* NaIF6 in R-3: HSE06 (remark: doubtful: it relaxed to a cell whose proportions differ from the given one's by over 8%) cell volume per atom 19 Å3/atom